Computed values

Compound; Symmetry; Theory; Atomic volume [A^3/atom]
orthorhombic Au2ZnSiS4; Pmn21, No. 31; PBEsol; 20.1